Q: What does RPBE give for cubic Nb (No. 229) (pure shear stress on the (110) plane in the [001] direction) (remark: past the first instability in r2SCAN)?
A: The true shear stress τ at γ = 35% is 14.9 GPa, the true shear stress τ at γ = 38.5% is 15.2 GPa, the true shear stress τ at γ = 40.2% is 14.9 GPa and the true shear stress τ at γ = 42% is 14.6 GPa.

Task: estimate the hybrid DFT (HSE06) result for the (Cu_{i}–Sr_{Hf}) defect complex in monoclinic HfO2 (No. 14) (charge 0, spin 1/2, about C1 symmetry, nucleus: Hf with 7 O at 2.04 to 2.29 Å, 3.77 Å from the atom with the most spin) (remark: hardly checked against measurements for such a metal; the isotropic part lacks core polarization).
Answer: ¹⁷⁷Hf isotropic hyperfine parameter a_iso 4.39 MHz and axial part (A∥ − A_iso)/2 of the ¹⁷⁷Hf hyperfine tensor 0.89 MHz

Q: What does DFT (PBEsol) give for the noncentrosymmetric orthorhombic Pca2₁ polymorph of Hf0.5Zr0.5O2 (Hf16Zr16O64 SQS supercell, one configuration, matched to the polar phase's (101) plane at -2% biaxial strain, own lowest-energy orientation) (remark: not checked against measurements)?
A: The min(apc, bpc, cpc) is 4.934 Å, the median of the three pseudocubic lattice parameters is 5.049 Å and the longest pseudocubic axis is 5.242 Å.

Task: estimate the HSE06 on r²SCAN+rVV10 geometries result for polar orthorhombic HfO2 (space group Pca2_1) with 12.5% of the cations replaced by Al and 6.25% by W (zero stress, single Hf26Al4W2O64 SQS, homogeneous polarization switching via Pbcm, O ions crossing the cation planes) (remark: not checked against measurements).
Answer: ferroelectric switching barrier 204.8 meV per formula unit

Task: estimate the rev-vdW-DF2//r²SCAN+rVV10 result for the reaction OH* + H* → O* + H2(g) (elimination from an adsorbed fragment; the group's H leaves with the other site's H, and its O atom bonds to that site) at two bonded surface atoms (Ga-OH and N-H) on otherwise clean GaN(10-10) (1.32 nm² cell) (remark: not checked against measurements).
Answer: Ea 4.47 eV and E_rev‡, largest minimum-to-saddle rise 0.38 eV

Task: estimate the r²SCAN+rVV10//rev-vdW-DF2 result for the reaction COH* → CO* + H* on Al/Cu-terminated η2-CuAl(001) (axes b < c < a) (remark: the same calculation in rev-vdW-DF2 missed its lab check).
Answer: activation energy from the adsorbed reactant 0.88 eV

Task: estimate the LAK on r²SCAN geometries result for an O atom (bonded to 1 Ga and 3 Zn; 3.58 Å from the defect) at an O vacancy with one H 2.4 Å away (charge -1; as H on metal; the missing O was bonded to 1 Ga and 3 Zn; the metals nearest to the vacant site are Zn at 1.6 Å, Ga at 1.8 Å, Zn at 2.0 Å, Zn at 2.5 Å and Zn at 3.5 Å) in amorphous ternary oxide containing gallium and zinc in a mole ratio of 1 to 2 (remark: such values missed their lab check; a learned potential made the glass; metals trap two of the electrons, and in HSE06 such forms are almost never as stable as charge +1).
Answer: ¹⁷O QCC (C_Q) 2.59 MHz

Q: What does DFT (r2SCAN) give for cubic W (No. 223) (A15, [110](001) shear, all other σij = 0)?
A: The true shear stress τ at γ = 1.4% is 1.51 GPa, the true shear stress τ at γ = 3.5% is 3.76 GPa, the true shear stress τ at γ = 7% is 7.41 GPa, the true shear stress τ at γ = 10.5% is 11.0 GPa, the true shear stress τ at γ = 14% is 14.3 GPa and the true shear stress τ at γ = 17.5% is 17.3 GPa.

Q: What does rev-vdW-DF2 give for CH3CH2O adsorbed on Mo(110) precovered with 1.1 PhMe per nm² (supercell area of 1.75 nm²) (remark: this method missed its lab check on clean surfaces)?
A: The energy of formation from CH4(g), H2O(g) and H2(g) is -0.09 eV.

Task: estimate the TASK result for a C dangling bond (backed by three C, a C on a Si site of the top layer) with added S near the interface of SiO2 on the polar faces of 4H-SiC (model 4) (distance from interface 1 1.1 Å, within 4H-SiC, (0001) Si-face in contact with SiO2) (remark: one site in one model; one charge is only metastable; a lower structure may be missing; a nearby site is lower; a lower state of another sort isn't counted; its depth differs with its charge; the same calculation in HSE06 missed its lab check).
Answer: (+1/0) charge transition level above the VBM of 4H-SiC -0.22 eV

Task: estimate the DFT (r2SCAN) result for the O_{i} defect in orthorhombic NiSi (No. 62) (forcing a single Ni atom off its regular site) (remark: not checked against measurements).
Answer: defect formation energy relative to the lowest-energy O site at the Ni-rich limit where a native defect becomes spontaneous 0.55 eV, defect formation energy relative to the lowest-energy O site at the Si-rich limit where a native defect becomes spontaneous 2.05 eV and formation energy relative to the most stable O site, at the midpoint of the chemical potential range 0.99 eV

Task: estimate the r²SCAN+rVV10 result for a metal-ferroelectric-metal stack of (111)-oriented Pca2_1 Hf0.5Zr0.5O2 and Pt(111) electrodes at zero bias (6 cation planes thick, ordered alloy, fcc Pt strained to fit the film, abrupt single-domain model, polarization counted from cubic fluorite, with 1/2 O added and 1/2 H added for each outermost cation at its top interface, polarized toward the top interface, at the interface that the polarization points away from) (remark: not checked against measurements; an electrode reconstructed).
Answer: density of atomic contacts across the interface between film-side O and electrode-side Pt 6.6 per nm², shortest O(film)–Pt(electrode) distance 2.01 Å, mean contact distance d(O_film–Pt_electrode) 2.11 Å, density of atomic contacts across the interface between film-side Hf and electrode-side Pt 13.3 per nm², shortest Hf(film)–Pt(electrode) distance 3.05 Å and mean contact distance d(Hf_film–Pt_electrode) 3.46 Å

Task: estimate the DFT (r2SCAN) result for the (Zr_{Si}–Al_{Si}) defect complex in low quartz (SiO2) (most favourable atomic arrangement for each defect charge) (remark: the supercell may bias an open shell's anisotropy; not checked against measurements).
Answer: P_min (q = 0), lowest principal value of the elastic dipole tensor Pij (P > 0 for expansion) 1.3 eV, intermediate eigenvalue of the elastic dipole tensor in charge state 0 (positive for lattice expansion) 4.6 eV and elastic dipole tensor, max. principal value (q = 0, > 0 for expansion) 11.0 eV

Q: What does DFT (PBEsol) give for an ordered alloy with Ta on 1 of 8 Ti sites in TiN (Fm-3m) (neutral Ti7TaN8 cell of symmetry Fm-3m)?
A: The average cell edge a reduced to the host unit cell is 4.229 Å.

Task: estimate the hybrid DFT (HSE06) result for the Bi_{In} defect in bixbyite In2O3 (No. 206) (charge +1, spin 1/2, on the In site with 6 O at a mean 2.19 Å, about C2 symmetry, nucleus: In with 6 O at 2.13 to 2.22 Å, 3.89 Å from the atom with the most spin, mean of 2 alike) (remark: the isotropic part lacks core polarization).
Answer: A(¹¹⁵In) principal value (smallest in magnitude) 14.2 MHz, A(¹¹⁵In) principal value (second largest in magnitude) 14.4 MHz and principal ¹¹⁵In hyperfine coupling constant of largest magnitude 18.0 MHz

Task: estimate the B2GP-PLYP-D3(BJ)//ωB97X-D3(BJ) result for the gas-phase dissociative ionization e⁻ + MgCpCl → MgCp⁺ + Cl + 2 e⁻ (remark: not checked against measurements).
Answer: Eth (thermochemical, 0 K) 11.42 eV

Task: estimate the hybrid DFT (HSE06) result for Ag on Zr's site in monoclinic ZrO2 (P21/c) (charge 0, spin 1/2, about C1 symmetry, nucleus: Zr with 7 O at 2.05 to 2.29 Å, 2.12 Å from the atom with the most spin) (remark: a lower, rearranged state exists; the isotropic part is numerically unsure by about 3 MHz; the isotropic part lacks core polarization).
Answer: smallest-magnitude principal value of the ⁹¹Zr hyperfine tensor 10.8 MHz, A(⁹¹Zr) principal value (middle in magnitude) 11.8 MHz and largest-magnitude principal value of the ⁹¹Zr hyperfine tensor 13.3 MHz

Q: What does harmonic transition-state theory on optB88-vdW//rev-vdW-DF2 give for the reaction Ni(acac)2* → Ni(CH3C(O)CC(CH3)O)(acac)* + H* on Al/Ni-terminated NiAl(110) precovered with 1.8 CH3CH(CH2)CH3 per nm² (1.64 nm² cell, acac: acetylacetonate) (remark: the same calculation in rev-vdW-DF2 missed its lab check on clean surfaces' barriers; any barrier to entering the layer is left out; may be too fast, as any rise to the separated fragments isn't counted)?
A: The log10(sr) at 300 °C, with sr the reactive sticking coefficient without blocking by the layer is -3.6.

Task: estimate the ωB97X-D3(BJ) result for gaseous Ta(CH3O)4Cl.
Answer: molecular dipole moment 2.04 D

Q: What does RPBE//rev-vdW-DF2 give for Pt(CH2)(CH3)(CO)2 on the (111) surface of platinum (remark: the same calculation in rev-vdW-DF2 missed its lab check; a bond is so stretched that an adsorbate may be little more than its pieces; a ligand is bound by another atom than usual)?
A: The formation energy referenced to solid Pt and gas-phase CH4, H2O and H2 is 5.28 eV.

Task: estimate the r²SCAN+rVV10 result for the band of the O-H stretch of OH bonded to Al (one mode per cell) on AlN(0001) with 0.75 ML OH and 0.25 ML H2O on the top-layer Al atoms (1.0 nm² surface cell) (remark: the slab has an unscreened polarization field).
Answer: average length of the stretching bonds 0.962 Å

Task: estimate the r²SCAN ΔSCF on r²SCAN+rVV10 geometries result for a Cl atom (in Cl3Ti; bonded to Ti; accepting an H bond from O; one of 3 alike) of the adsorbed product of the step O-H* + TiCl4 → O-TiCl3* + HCl on amorphous Ta2O5 with 4.7 OH groups/nm² (at a coverage of 0.79/nm²) (remark: its lab check passed, but had no case like this; one small patch, and a learned potential made the glass; the surface is metastable, as it has a lower form; the product may have lower forms).
Answer: binding energy Eb of the chlorine 2p3/2 level with respect to the vacuum level of the surface without adsorbates (calibrated to one measured line) 203.16 eV

Q: What does HSE06 on r²SCAN geometries give for a Ga atom (bonded to 4 O; 3.30 Å from the defect) at an O vacancy holding two H (charge +2; as one H on metal and a hydroxyl; the missing O was bonded to 2 In and 2 Zn; nearest metals In at 2.1 Å, In at 2.1 Å, Zn at 2.2 Å, Zn at 2.5 Å and Ga at 3.4 Å) in InGaZnO4 quenched into the amorphous state at 3 K ps⁻¹ (remark: such values missed their lab check; a learned potential made the glass)?
A: The ⁷¹Ga quadrupole coupling constant (C_Q) is 12.0 MHz.

Task: estimate the HSE06 on r²SCAN geometries result for an O atom (bonded to 4 Zn; 3.93 Å from the defect) at interstitial H (charge -1; as a hydroxyl; nearest metals Zn at 2.5 Å, Zn at 2.6 Å, Zn at 2.6 Å, Zn at 2.7 Å and In at 2.7 Å) in amorphous ternary oxide containing indium and zinc in a mole ratio of 1 to 5 (remark: such values missed their lab check; a learned potential made the glass; it may ionize in a larger cell; metals trap two of the electrons, and in HSE06 such forms are almost never as stable as charge +1; includes a lasting rearrangement of the glass; the sign means little, as η is near 1).
Answer: ¹⁷O QCC (C_Q) 3.05 MHz

Q: What does DFT (r2SCAN) give for an O atom (neighbours Ga at 1.83 Å (which has 4 O), Ga at 1.84 Å (4 O), Zn at 2.08 Å (4 O); 2.72 Å from the defect) at interstitial H (charge -1; as H on metal; nearest metals Zn at 1.7 Å, Zn at 1.8 Å, Ga at 3.0 Å, Ga at 3.1 Å and Ga at 3.1 Å) in amorphous Ga-Zn oxide (Ga:Zn = 1:1) (remark: not checked against measurements; a learned potential made the glass; usually not the lowest form at this charge; without the cell's charged background, about 0.2 eV higher per unit of positive charge; with the core hole its sign may differ)?
A: The O 1s XPS binding energy shift (initial-state approximation) referenced to the mean of all O sites in the defect-free film is -0.60 eV and the initial-state O 1s core-level binding energy shift relative to the same atom in the defect-free structure is -0.62 eV.

Task: estimate the hybrid DFT (HSE06) result for Lu on Mo's site in free-standing monolayer 2H-MoS2 (remark: the spin is unsure; may be a broken-symmetry spin state; such sites, shapes and spins missed their lab check).
Answer: net spin magnetic moment (q = +1) 0.0 μ_B

Task: estimate the r²SCAN+rVV10//rev-vdW-DF2 result for the reaction SiH4* → SiH3* + H* on Si-terminated Mo3Si(110) precovered with 7.4 Br per nm² (1.35 nm² cell) (remark: the same calculation in rev-vdW-DF2 missed its lab check on clean surfaces' barriers; the layer rearranges into a higher form than its reference, and a lower one may exist; an adsorbed state may be short-lived).
Answer: reverse barrier referenced to the products adsorbed separately 0.39 eV

Task: estimate the r²SCAN+rVV10 with HSE06 band edges result for the F_{i} defect in rocksalt PbSe (remark: a lower state may be missing; this method missed its lab check).
Answer: maximum stable charge state, q_max 0.00 e and lowest stable net charge -1 e

Q: What does DFT (r2SCAN) give for the Ga_{C} defect in orthorhombic Si2CN4 (No. 41) (remark: this charge state isn't settled)?
A: The nearest-neighbor Ga-N distance (charge state +2) is 1.85 Å, the distance of the Ga atom from the lattice site, charge +2 is 1.85 Å, the nearest-neighbor Ga-N distance (charge state +1) is 1.77 Å and the distance of the Ga atom from the lattice site, charge +1 is 0.97 Å.

Task: estimate the PBE0-D3(BJ)/SMD//B3LYP-D4 result for the aqueous cleavage of the Hf-N bond of HfF3-NH2 (a cluster model of the oxidised surface of a nitride of Hf) by HF with H3O⁺ (3 further explicit waters, etchant at 1 mol/L, its parts already together, a path on which the metal first binds the new group) (remark: this method missed its lab check; includes the metal's uptake of water; the metal may hold too few waters).
Answer: Gibbs free energy of the reactant complex relative to the separated reactants at 25 °C -149.9 kJ/mol, Gibbs energy of activation for TS1 measured from the separated reactants (Hf-F formation and H transfer, 25 °C) -124.1 kJ/mol, free energy at 25 °C of the intermediate with the bond unbroken and a new non-aqua ligand on the metal centre, relative to the isolated reactants -174.9 kJ/mol, Gibbs free energy of TS2 (Hf–N bond cleavage with 2 H transfers) relative to the separated reactants at 25 °C -120.8 kJ/mol and product-complex free energy at 25 °C, referenced to the free reactants -221.1 kJ/mol

Q: What does rev-vdW-DF2 give for an ordered monolayer of the alcohol C18H38O (R-OH → RO* + H*, R = octadecyl, H* on a surface anion) on bare MgO(100) surface (4.55 × 10¹⁴ molecules/cm², 2 per cell) (remark: this kind of calculation missed its lab check; protons moved, so the layer isn't quite the equation's product)?
A: The monolayer thickness d between the uppermost atoms of the uncoated substrate and of the molecules, neglecting H is 20.0 Å.

Task: estimate the LAK on r²SCAN geometries result for an O atom (bonded to 2 In and 2 Zn; to 2 In and 1 Zn without the defect; 2.88 Å from the defect) at interstitial H (charge -1; as H on metal; nearest metals In at 1.8 Å, Zn at 2.5 Å, Zn at 2.6 Å, Zn at 2.7 Å and Zn at 3.2 Å) in amorphous ternary oxide containing indium and zinc in a mole ratio of 1 to 3 (remark: such values missed their lab check; a learned potential made the glass; usually not the lowest form at this charge; the sign means little, as η is near 1).
Answer: ¹⁷O QCC (C_Q) -1.75 MHz